We ran DFT (r2SCAN) on RbPtO6I in P312 (+1.6% biaxial strain in the (11-20) plane, other dimensions held) (remark: without LO-TO splitting) and found that its highest Γ-point phonon frequency is 657 cm⁻¹.

When Al$_6$TiLu in P4/mmm, no. 123 is calculated with DFT (r2SCAN), the E$_{form}$ is -0.43 eV per atom.

When SnGe$_4$Se$_4$Te in R3m, no. 160 (+0.75% biaxial strain in the (0001) plane) is calculated with DFT (r2SCAN), the out-of-plane strain ε$_⊥$ for the (0001) orientation is -1.228 %.

When Pd$_2$TiHf$_3$ in P4mm, no. 99 (-1.6% biaxial strain in the (001) plane) is calculated with DFT-PBEsol, the mean atomic volume is 17.9 Å³ per atom.

We ran SevenNet-l3i5+D3(BJ) (machine-learned potential) on SnSTe in I2$_1$2$_1$2$_1$, no. 24 (-1% uniaxial strain along [100]) (remark: doubtful: it relaxed to a cell whose proportions differ from the given one's by over 8%) and found that its E$_{strain}$ is 0.176 meV atom⁻¹ and its uniaxial tensile stress (negative in compression) is -0.170 GPa.

We ran DFT-PBEsol on SnMgF$_6$ in R$\bar{3}$, no. 148 and found that its E$_{form}$ is -2.91 eV per atom.

When BaCa in P-3m1 is calculated with r2SCAN-L, the E$_{form}$ is 0.08 eV per atom.

When CuPd2In in Fm-3m is calculated with DFT-PBEsol, the lowest zone-center optical phonon frequency (negative if imaginary) is 132.2 cm⁻¹.